Computed values

With rev-vdW-DF2//r2SCAN+rVV10, we obtain for the reaction O-AlMe2* + OH → O-AlMe(OH)* + Me (ligand's substitution by a radical; following O-H* + AlMe3 → O-AlMe2* + CH4; the grafted Al is bonded to one O and one OH of the surface) on α-cristobalite SiO2(101) with a single-silanol density of 4.9 nm⁻² (lateral cell size 1.63 nm²) (remark: not checked against measurements) a reaction energy (from the separated reactants to the separated products) of -2.32 eV, a reaction energy (from the separated reactants to the separated products, at the best site found) of -2.47 eV, a reaction energy (from the separated reactants to the adsorbed products, before desorption) of -2.51 eV and a desorption energy of the gaseous product of 0.19 eV.
With HSE06 (relaxed in HSE06), we obtain for interstitial F in amorphous In-Ga-Zn oxide (In:Ga:Zn = 2:2:1) (at a site where it rests at charge -1 as a fluoride ion, with F bonded to Zn at 1.99 Å, In at 2.20 Å, In at 2.41 Å, Fermi level at the conduction band minimum, against ½F2) (remark: a learned potential made the glass; not checked against measurements; one site in one model) a formation energy (charge -1) of -2.82 eV.
Calculations on a surface Ru atom (bonded to 9 Ru, and to N of the adsorbate; 1.2 Å below the adsorbate-free surface's top heavy atom) beside intact adsorbed N2H4 on (2×2)-O_hcp/Ru(0001) at θ_O = 0.25 (0.99 nm⁻² coverage) with r2SCAN ΔSCF on r2SCAN+rVV10 geometries yield a core-level Ru 3d5/2 binding energy (from the Fermi level, calibrated to one measured line) of 279.70 eV, a core-level Ru 3d5/2 binding-energy shift (relative to the substrate's own line) of -0.29 eV, an initial-state part of the Ru 3d5/2 shift (relative to the substrate's own line) of -0.28 eV and a final-state (screening) part of the Ru 3d5/2 shift (relative to the substrate's own line) of -0.01 eV.
With ωB97M-V//ωB97X-D3(BJ), we obtain for the gas-phase dissociation GeH2(AsH3)⁻ (rearranged) → GeH2⁻ + AsH3 (remark: not checked against measurements) a dissociation energy at 0 K of 0.24 eV.
With RPBE at r2SCAN's lattice, we obtain for a pair made of a silicon-on-hafnium substitution and interstitial hydrogen (Si(Hf)–H(i)) in monoclinic hafnium oxide (charge state -1, C1 symmetry) a bond length Si-H (at the defect) of 1.402 Å.
Calculations on an O atom (bonded to 1 In and 3 Zn; 3.68 Å from the defect) at interstitial H (charge +1; as a hydroxyl; nearest metals Ga at 2.3 Å, Ga at 2.3 Å, Zn at 2.7 Å, In at 2.8 Å and Zn at 3.0 Å) in In-Ga-Zn oxide (amorphous, 2:1:2 metal atomic ratio) with LAK on r2SCAN geometries (remark: such values missed their lab check; a learned potential made the glass; the sign means little, as η is near 1) yield a quadrupole coupling C_Q of ¹⁷O of -2.40 MHz.
Calculations on dicobalt hexacarbonyl tert-butylacetylene adsorbed on Ge(100)-(2×1), with one H on each dimer atom (coverage 0.78 per nm², intact) with ωB97M-V//r2SCAN+rVV10 (remark: not checked against measurements) yield an adsorption energy (negative if bound) of -0.78 eV.
Calculations on interstitial O in Ti (P63/mmc) (most stable site, O next to 6 Ti, O taken from O2 gas) with PBEsol on rescaled r2SCAN geometries (remark: the same calculation in r2SCAN missed its lab check on heats of solution) yield a solution energy (without zero-point energy) of -5.84 eV and a solution energy (with zero-point energy from r2SCAN) of -5.80 eV.
Calculations on wurtzite-type GaN with lanthanum substituted on 8.33% of the cation sites ((0001) film, -3% epitaxial strain, one Ga44La4N48 SQS supercell) with DFT-PBEsol (remark: not checked against measurements) yield a lattice constant a of 3.155 Å and a lattice constant c of 5.358 Å.
With LAK on r2SCAN geometries, we obtain for an In atom (with a share of the trapped electrons; neighbours O at 2.04, 2.14, 2.32 and 2.46 Å; nearest metal In at 2.84 Å; 3.39 Å from the defect) at interstitial H (charge -1; as a hydroxyl; nearest metals Ga at 2.3 Å, Ga at 2.3 Å, Zn at 2.4 Å, Zn at 2.5 Å and In at 3.2 Å) in InGaZnO4 (amorphous, quench rate = 270 K/ps) (remark: such values missed their lab check, which had only other elements; a learned potential made the glass; metals trap two of the electrons, and in HSE06 such forms are almost never as stable as charge +1; includes a lasting rearrangement of the glass) a quadrupole coupling C_Q of ¹¹⁵In of -344 MHz and a field-gradient asymmetry η of 0.78.
With RPBE//rev-vdW-DF2, we obtain for CH3NH/Rh(111) (remark: the same calculation in rev-vdW-DF2 missed its lab check) a formation energy (against CH4(g), NH3(g) and H2(g)) of 1.23 eV.
With r2SCAN+rVV10, we obtain for HfF4/Si(100)-(2×1)-Cl (one Cl bonded to each dimer atom) (non-dissociative adsorption, θ = 0.85 nm⁻²) (remark: at best metastable, as a reacted form is lower in r2SCAN+rVV10) a shortest bond from adsorbate Hf to surface Cl of 2.92 Å and a largest change in Hf-F bond length on adsorption of 0.079 Å.
Calculations on the formation of Ru2Si3(s) + 3 CH3NCH2(g) + 10 CO(g) + 6 H2(g) from 2 Ru(CO)5(g) + 3 SiH3N(CH3)2(g) with r2SCAN+rVV10//rev-vdW-DF2 (remark: this method missed its lab check, putting depositions too far uphill) yield an electronic reaction energy of 8.49 eV, a reaction free energy with each gas at 1 bar (200 °C) of -1.43 eV, a reaction free energy with each gas at 1 bar (300 °C) of -3.24 eV and a reaction free energy with each gas at 1 bar (400 °C) of -5.05 eV.
With DFT-HSE06, we obtain for a hafnium-on-tin substitution (Hf(Sn)) in rutile tin dioxide (No. 136) (remark: a further charge may be stable) an only stable charge of 0.00 e.
Calculations on [Co(SO4)(OH)(H2O)4]⁻ in aqueous solution (octahedral, quartet, ligand bound by 1 sulfuryl O; ligand, in any protonation state: sulfate) with B3LYP-D4/C-PCM with no outer waters yield a O-H bond length of the most positive H of 0.971 Å, a zero-point energy of 334.9 kJ/mol and a coordination number of Co of 6.
Calculations on subsurface interstitial H under the Si-terminated MnP-type RhSi(011) surface (axes b < a < c, 1.3 H atoms/nm², most stable site 2.15 to 4.3 Å deep) with rev-vdW-DF2 (remark: this method missed its lab check on pure metals) yield an absorption energy (H taken from gaseous ½ H2, negative if exothermic) of 0.63 eV and an energy relative to H on the surface of 0.91 eV.
With HSE06 on r2SCAN+rVV10 geometries, we obtain for HfO2 (polar orthorhombic Pca2₁) doped with Co on 3.12% of the cation sublattice and charge-balanced by vacancies on 1.56% of O sites (no applied stress, one quasirandom Hf31CoO63 supercell, lowest-energy route found for polarity inversion of 32 f.u., path unconstrained) (remark: not checked against measurements) a switching barrier of 67.3 meV per formula unit.
With r2SCAN-D4//ωB97X-D3(BJ), we obtain for the addition MoO2F2(g) + H2(g) → Mo(OH)2F2(g) (remark: not checked against measurements) a reaction enthalpy at 298 K of 95.7 kJ/mol.
Calculations on the splitting of a free VO(NH2) molecule into neutral V(NH2) and O fragments with ωB97M-V//ωB97X-D3(BJ) (remark: not checked against measurements; unsure, as CCSD(T) disagrees) yield a bond dissociation energy at 0 K of 6.16 eV.
Calculations on heavily doped InP (F-43m) with 3.7% substitution of P by O ([O] = 7.3×10²⁰ cm⁻³) (without spin-orbit coupling, r2SCAN+rVV10 cell size and shape kept as before doping, periodically spaced neutral dopants) with TASK on r2SCAN geometries (remark: not checked against measurements; its carriers are neither clearly free nor bound) yield a shift of the valence band edge on doping (aligned at the host's cores) of -0.062 eV, a spectral weight kept by the valence band edge of 93 % and a share of the valence band edge on O of 0.8 %.
Calculations on the gas-phase dissociative ionization e⁻ + Mo(NtBu)2(NMe2)2 → Mo(NtBu)(NMe2)2 + NtBu⁺ (rearranged) + 2 e⁻ with B2GP-PLYP-D3(BJ)//ωB97X-D3(BJ) (remark: not checked against measurements; a ground state's spin is unsure) yield a thermochemical threshold energy at 0 K of 11.30 eV.
With r2SCAN-D4/SMD//B3LYP-D4, we obtain for OH⁻-mediated Ga–P bond scission in the GaP model cluster Ga(OH)2(H2O)-PH2 in water (2 additional explicit water molecules, 1 M etchant, hydrolysis) (remark: this method missed its lab check; the metal has fewer neighbors than in many solids, so may react far more easily than its film; the metal may hold too few waters; ωB97M-V's barriers on metals are below measured ones) a Gibbs energy barrier at 25 °C (largest rise from the reactants or any minimum reached first) of 93.1 kJ/mol and a log10 of the Eyring rate per bond in s⁻¹ (25 °C, 1 mol/L of etchant) of -3.5.
With DFT-r2SCAN, we obtain for an O atom (bonded to 1 In and 3 Zn at 1.90 to 2.17 Å) in amorphous InZnO_x (In/Zn = 1/3) (melt-quench model no. 4, without defects) (remark: such values missed their lab check; a learned potential made the glass) a quadrupole coupling C_Q of ¹⁷O of -1.41 MHz and a field-gradient asymmetry η of 0.86.
With optB88-vdW//rev-vdW-DF2, we obtain for HCO* → CO* + H* on the Si-terminated C54-TiSi2(111) surface (remark: the same calculation in rev-vdW-DF2 missed its lab check; no saddle was found on the path) an energy of the proposed path's top above the adsorbed reactant of 0.77 eV.